Calculated properties

With r²SCAN-L, we obtain for Hf2Te3SCl4 in Cm, #8 a calculated VBM–CBM gap of 0.94 eV.